DFT results

## W [#229], ordered Sc-for-W substitution (1 per 16 W sites), neutral W15Sc supercell, space group Pm-3m
DFT-r2SCAN results
remark: good to about 1 Å³
volume difference from the pure host crystal per scandium atom: 2.1 Å3